| formula | system | theory | shortest Sn-Sn distance in the cluster [Å] | shortest distance to a surface Se atom [Å] | Q_Bader of the cluster [e] | total Hirshfeld spin moment of the cluster [μ_B] | E_adh (vs. isolated cluster at its as-adsorbed geometry, positive if bound) [eV] |
|---|---|---|---|---|---|---|---|
| a 6-atom Sn cluster on monolayer WSe2 | lowest heaped or upright form | r²SCAN+rVV10 | 2.87 | 3.57 | 0.11 | 0.0 | 0.67 |